Simulation summary

rVV10 gives TlGaSSe in P6_3mc a mean atomic volume of 27.1 Å³ per atom.

TM gives YTiC in P4/nmm (lattice fixed to that of YTiO) a density of states within about 0.2 eV of the Fermi energy of 0.826 states/eV per atom.

rVV10 predicts that HfVS2Te2 in P-6m2 has a formation energy of -0.85 eV/atom.

r2SCAN meta-GGA gives Ru2CoAl3 in P4/mmm a lowest q = 0 optical phonon frequency ν_opt (minus sign if imaginary) of 134.6 cm-1.

HSE06 hybrid DFT predicts that InGeS in R-3m has a computed E_gap of 1.04 eV.

r2SCAN meta-GGA predicts that KLiGa2S4 in I-4 has a computed direct band gap of 3.141 eV.

r2SCAN meta-GGA gives W2Ti in Cmmm a mean atomic volume of 15.8 Å³ per atom.

HSE06+D3 predicts that TeI3 in Cm (lattice fixed to that of TeBr3) has a lowest q = 0 optical phonon frequency ν_opt (minus sign if imaginary) of 30.86 cm-1.

HSE06 hybrid DFT gives Sc4AlGaN2 in P-6m2 a density of states within about 0.2 eV of the Fermi energy of 0.417 states/eV per atom.

r2SCAN meta-GGA predicts that Pt6SnPb5 in R32 has a mean atomic volume of 22.0 Å³ per atom.

r²SCAN+D3(BJ) gives Pt2SSe3 in Cm (at 6 GPa) (remark: without LO-TO splitting) a maximum zone-center phonon frequency (no LO-TO splitting) of 326 cm-1.

rev-vdW-DF2 predicts that TlPbFCl2 in P2_1/m has a direction-averaged hole mass mh (harmonic mean) of 1.058 m_e.

rMS-RPBEl gives Cd5S4Te in R3m (remark: doubtful: it includes the strain energy of another functional's geometry) a formation energy of -0.51 eV/atom.

r2SCAN meta-GGA gives Ta2NbNi in P4/mmm (remark: without LO-TO splitting) a maximum zone-center phonon frequency (no LO-TO splitting) of 234 cm-1.

r²SCAN+D3(BJ) gives TaPtS3Se in P3m1 a mean atomic volume of 19.7 Å³ per atom.

HSE06 hybrid DFT gives Pb2Cd2SSe3 in R3m a computed E_gap of 0.94 eV.